Q: What does r2SCAN+rVV10 give for a CuAl (11-2) [C2/m]/Ti₃Se₄ (10-10) [P6₃/m] stack?
A: The ideal work of separation (W_sep) is 1.25 J/m2 and the contact potential difference Φ(CuAl) − Φ(Ti₃Se₄) is -0.44 eV.

Task: estimate the r2SCAN+rVV10 shifted to the HSE06 gap result for Tl₂TcBr₂F₄ (C2/m).
Answer: direct absorption onset at α = 10 μm⁻¹ 3.94 eV

Q: What does r2SCAN with HSE06 band edges give for Nb on Hf's site in Hf3ZrO8 (P1) (site 1a at 0 0.5 0.44, in the growth that favours it most)?
A: The formation energy for EF in the middle of the band gap is -0.55 eV.

Q: What does r2SCAN give for MnRhTiS4 (Cm)?
A: The square root of the per-axis mean-square displacement (MSD) of Mn at 0 K is 0.050 Å, the square root of the per-axis mean-square displacement (MSD) of Rh at 0 K is 0.037 Å, the square root of the per-axis mean-square displacement (MSD) of Ti at 0 K is 0.045 Å and the square root of the per-axis mean-square displacement (MSD) of S at 0 K is 0.049 Å.

Task: estimate the HSE06 with spin–orbit coupling result for hole-type charge carriers in Rb₂SnAs₂ (Ibam).
Answer: largest ratio of power factor to scattering time at 300 K 6.3 ×10¹⁰ W/(m K² s), largest ratio of power factor to scattering time at 600 K 14 ×10¹⁰ W/(m K² s) and largest ratio of power factor to scattering time at 900 K 19 ×10¹⁰ W/(m K² s)

Task: estimate the r2SCAN with HSE06 band edges result for Cl replacing O in Ruddlesden-Popper Ba₂SnO₄ (4e site at (0, 0, 0.16), most favorable growth conditions for the defect) (remark: further charges may be stable).
Answer: formation energy for EF in the middle of the band gap 0.99 eV

Task: estimate the HSE06 with spin–orbit coupling result for Ag₂CdSnS₄ (Pm).
Answer: σ/τ in the direction of maximum conductivity at zero doping and T = 300 K 0.00057 ×10¹⁸ per Ω m s, σ/τ in the direction of maximum conductivity at zero doping and T = 600 K 0.092 ×10¹⁸ per Ω m s, σ/τ in the direction of maximum conductivity at zero doping and T = 900 K 0.65 ×10¹⁸ per Ω m s, σ/τ (no doping, second principal direction, T = 300 K) 0.00033 ×10¹⁸ per Ω m s, σ/τ (no doping, second principal direction, T = 600 K) 0.055 ×10¹⁸ per Ω m s and σ/τ (no doping, second principal direction, T = 900 K) 0.36 ×10¹⁸ per Ω m s

Q: What does r2SCAN give for the neutral W vacancy in scheelite-type BaWO₄ (under tungsten-rich conditions)?
A: The formation energy before relaxation is 19.01 eV.